Simulation summary

Formula; Space group; System; Method; Result
CsBeF₃ (cesium beryllium fluoride); Pnma, orthorhombic; -; r2SCAN; "high-frequency dielectric constant 1.97; ε_ionic 3.10; RI 1.40; optical anisotropy Δn 0.002; reflectance in the transparent region below the gap 0.028; electronic contribution to the polarizability 5.33 Å³ per formula unit"
Rb₂MgFeH₆ (rubidium magnesium iron hydride); P3̄m1, trigonal; -; r2SCAN; "high-frequency edge of the phonon DOS 1563 cm⁻¹; mean phonon frequency 684 cm⁻¹; equivalent Debye temperature for the first phonon frequency moment 1311 K; largest phonon DOS gap 291 cm⁻¹; vibrational zero-point energy 127.1 meV/atom; cv at 298 K 0.503 J/g·K"
Bi₂Te₂Se; P2₁/m, monoclinic; -; HSE06 with spin–orbit coupling; "intrinsic σ/τ at 300 K 0.17 ×10¹⁸ per Ω m s; intrinsic σ/τ at 600 K 2.1 ×10¹⁸ per Ω m s; intrinsic σ/τ at 900 K 6.2 ×10¹⁸ per Ω m s"
Ca₄AsNSe; I4mm, tetragonal; mobile holes (h⁺); HSE06 with spin–orbit coupling; "Seebeck coefficient at 300 K and a carrier concentration of 1e+18 cm⁻³ 431 μV K⁻¹; Seebeck coefficient at 300 K and a carrier concentration of 1e+19 cm⁻³ 244 μV K⁻¹; Seebeck coefficient at 300 K and a carrier concentration of 1e+20 cm⁻³ 110 μV K⁻¹; Seebeck coefficient at 300 K and a carrier concentration of 1e+21 cm⁻³ 36 μV K⁻¹"
Y₄Te₂SeS₄; C2/m, monoclinic; temperature: 600 K; r2SCAN+rVV10; "a-axis lattice thermal conductivity of a single 100 nm grain 1.3 W m-1 K-1; κL ∥ b (within one 100 nm grain) 1.0 W m-1 K-1; lattice thermal conductivity along the c axis within a single 100 nm grain 1.3 W m-1 K-1"
Ruddlesden-Popper SrGd₂Al₂O₇; -; -; r2SCAN; "energy above the hull (EAH) 0.0 meV/atom; cohesion energy 6.58 eV/atom; volumetric mass density 6.96 g/cc"
NbMoO4; Cmmm; -; r2SCAN+U; "energy above the hull (EAH) 13 meV/atom; volumetric mass density 5.85 g/cc"
BaGa2Te2S2; Cccm; at 600 K; r2SCAN+rVV10; "a-axis lattice thermal conductivity of a single 100 nm grain 1.0 W m-1 K-1; κL ∥ b (within one 100 nm grain) 0.54 W m-1 K-1; lattice thermal conductivity along the c axis within a single 100 nm grain 0.43 W m-1 K-1"